{"formula": "amorphous Si2N2O with 1.7 NH2, 3.4 OH and 3.4 NH per nm²", "case": "reaction O-H* + MoCl5 → O-MoCl4* + HCl at a full inhibitor layer of (dimethylamino)trimethylsilane (bound by SiMe3(NMe2) + H* → SiC3H9* + C2H7N; 2.5 per nm²), less one molecule per cell,, 1.18 nm² cell", "xc": "r2SCAN+rVV10", "remark": "not checked against measurements; its edge-sharing tetrahedra may be unusually reactive; one patch of a glass that a learned potential made; the slab has a lower form", "reaction energy (from the separated reactants to the adsorbed products) [eV]": -1.39, "reaction energy (from the separated reactants to the separated products) [eV]": -0.97}
{"formula": "the gas-phase dissociative ionization e⁻ + CH2FCH2F → CH2FCHF + H⁺ + 2 e⁻", "case": "parent molecule: 1,2-difluoroethane", "xc": "ωB97M-V//ωB97X-D3(BJ)", "thermochemical threshold energy at 0 K [eV]": 17.63}
{"formula": "GaAs", "sg": "F-43m, No. 216", "case": "brittle cleavage parallel to the (110) crystallographic plane, gallium and arsenic in the top layer of each fracture surface, split between planes spaced 2.00 Å apart", "xc": "HSE06 on r2SCAN geometries", "remark": "not checked against measurements", "relaxed work of separation (both faces together, in the 1×1 cell) [J/m²]": 1.341}
{"formula": "the gas-phase dissociative electron attachment e⁻ + SiMe → Si + CH3⁻", "xc": "r2SCAN-D4//ωB97X-D3(BJ)", "remark": "not checked against measurements", "thermochemical threshold energy at 0 K [eV]": 2.95}
{"formula": "Ta substituting for Al at the Σ5 (310)[001] symmetric tilt grain boundary in CsCl-type NiAl", "case": "1.29 solute atoms per nm²", "xc": "DFT-r2SCAN", "shortest Ta-Ni distance [Å]": 2.46, "shortest Ta-Al distance [Å]": 2.87, "expansion normal to the boundary, relative to the clean one [Å]": 0.01}
{"formula": "initially clean Cu(111) after adsorption of 27.3 H atoms per nm²", "case": "removal of one surface atom as Cu(g), 0.66 nm^2 surface supercell", "xc": "r2SCAN+rVV10", "remark": "not checked against measurements; a rebuilt layer, which a real surface needn't reach; an upper bound", "removal energy (at the easiest site found, with any ligands taken from the surface) [eV]": 4.72}
{"formula": "hydrogenated amorphous silicon (a-Si:H) containing 10% hydrogen (H12Si108 supercell)", "case": "reaction Si-Si + HF → Si-F + H-Si of one molecule with one Si-Si bond, at the bond with the most stable TS found", "xc": "r2SCAN on r2SCAN+rVV10 geometries", "remark": "barely checked against measurements; a learned potential made the glass; probably about 0.2 eV too low, to judge by coupled cluster on molecules", "activation barrier (from the molecule's lowest state beside the bond) [eV]": 0.29}
{"formula": "a-InGaZnO (In:Ga:Zn = 1:1:2)", "case": "In atom (bonded to 4 O and 1 H; to 5 O without the defect; 1.90 Å from the defect) at an O vacancy holding two H (charge +2; as one H on metal and a hydroxyl; the missing O was bonded to 2 In and 2 Zn; nearest metals Zn at 1.8 Å, In at 2.1 Å, In at 2.4 Å, Zn at 3.0 Å and Ga at 3.4 Å)", "xc": "LAK on r2SCAN geometries", "remark": "such values missed their lab check, which had only other elements; a learned potential made the glass", "quadrupole coupling C_Q of ¹¹⁵In [MHz]": 162}
{"formula": "Ir(211) slab with a CH3C adsorbate layer", "case": "cell cross-section 1.09 nm^2", "xc": "optB88-vdW//rev-vdW-DF2", "mean formation energy per adsorbate (8.2 per nm², against CH4(g) and H2(g)) [eV]": 1.08, "mean formation energy per adsorbate (9.1 per nm², against CH4(g) and H2(g)) [eV]": 1.23, "mean formation energy per adsorbate (11.0 per nm², against CH4(g) and H2(g)) [eV]": 1.55}
{"formula": "amorphous Si3N4 with 4.3 NH2 and 4.3 NH per nm², carrying the product of Mo(C6H6)2 → Mo(C6H6)* + C6H6", "case": "reaction Mo(C6H6)* + H2 → MoH(C6H6)* + H* (with that H on an atom that held the fragment, with further changes of bonds), 1.16 nm² cell", "xc": "ωB97M-V//r2SCAN+rVV10", "remark": "not checked against measurements; its edge-sharing tetrahedra may be unusually reactive; one patch of a glass that a learned potential made; other bonds change too; the precursor's own reaction is doubtful; the slab has a lower form", "reaction energy (from the separated reactants to the adsorbed products) [eV]": 0.13}
{"formula": "O-vacancy defect near the interface of an amorphous HfO2 film on amorphous In3GaZn2O8", "case": "6.4 Å into the amorphous In3GaZn2O8 from interface 1, total charge +2, reaction: H in the O vacancy + H on a nearby anion → the vacancy + H2", "xc": "r2SCAN + harmonic transition-state theory", "remark": "one path at one site in one model; an end point may not be fully relaxed; only H's modes are counted; no tunnelling; not checked against measurements", "kinetic isotope effect on the reverse rate, hydrogen over deuterium (at 125 °C)": 2.4, "kinetic isotope effect on the reverse rate, hydrogen over deuterium (at 400 °C)": 2.0}
{"formula": "gas-phase dissociative ionization e⁻ + Nb(NtBu)(NEt2)2 → Nb(NtBu)(NEt2) + NEt2⁺ (rearranged) + 2 e⁻", "xc": "r2SCAN-D4//ωB97X-D3(BJ)", "remark": "not checked against measurements; a ground state's spin is unsure", "thermochemical threshold energy at 0 K [eV]": 8.96}